{"formula": "In_As near the HfO2/In-terminated InAs(001) interface", "case": "5.0 Å into the InAs from interface 2, the lower cation-terminated (001) face of InAs against HfO2, at a site bonded to 4 In", "xc": "HISS", "remark": "one site in one model; a metastable level in HSE06; includes a wider rearrangement of the stack; its depth differs with its charge; the same calculation in HSE06 missed its lab check", "transition level above valence band of InAs (+4/+3) [eV]": 0.17}